Within r2SCAN with HSE06 band edges, Na_Zn in zinc oxide (ZnO) (in the growth regime where the defect forms most readily) (remark: further charges may be stable) is found to have a formation energy (charge -1, Fermi level at VBM) of 2.29 eV.
As on Si's site in BeZnSi2P4 [I-4] (site 2d at 0 0.5 0.75) was studied in r2SCAN with HSE06 band edges, where its full width at half maximum of the emission band at room temperature for hole capture at charge 0 equals 0.25 eV.
C on O's site in Mg2B2O5 [P-1] (site 2i at 0.06 0.86 0.3) was studied in r2SCAN with HSE06 band edges (remark: further charges may be stable), where its E(4+/2+) - E_VBM equals 1.18 eV, its E_CBM - E(4+/2+) equals 5.99 eV, its E(2+/+) - E_VBM equals 1.91 eV, its E_CBM - E(2+/+) equals 5.27 eV, its E(+/0) - E_VBM equals 2.12 eV and its E_CBM - E(+/0) equals 5.06 eV.
Within r2SCAN, a (001)-oriented surface of magnesium diselenite (MgSe2O5) [#60] (outermost layer Se, subsurface O) is found to have a surface energy γ of 0.3 J/m².
Bi_i in BiSbTe3 [#10] (in the growth regime where the defect forms most readily) was studied in r2SCAN+rVV10 with HSE06 band edges (remark: further charges may be stable), where its E_form (E_F at midgap) equals 1.68 eV.
Within r2SCAN+rVV10 with HSE06 band edges, F_Te in GaAlTe3 [#9] (4a site (0.4, 0.08, 0.65), most favorable growth conditions for the defect) (remark: further charges may be stable) is found to have a formation energy (charge +1, Fermi level at VBM) of 1.26 eV, a formation energy (charge 0, Fermi level at VBM) of 1.92 eV and a formation energy (charge -1, Fermi level at VBM) of 2.51 eV.
Ar diffusing interstitially in zinc sulfide (ZnS) [#216] (zinc-blende, neutral) was studied in r2SCAN (remark: The lowest form's or the saddle's largest moves, in the smaller cell and then in HSE06, add up to over 0.8 Å, so HSE06's value is less sure), where its 3D migration barrier equals 0.08 eV.
Within r2SCAN with HSE06 band edges, interstitial B in KBH4 [P42/nmc] (remark: further charges may be stable) is found to have a N_unpaired (q = +3) of 0.00, a N_unpaired (q = +1) of 0.00, a N_unpaired (q = 0) of 1 and a N_unpaired (q = -1) of 0.00.